DFT results

Q: What does HLE17 give for the neutral point defect Mo_Ta in Ta2NbMoSe8 (space group P-6m2) (36-atom host supercell)?
A: The density of states N(E) averaged over approximately E_F ± 0.4 eV is 0.571 states/eV per atom.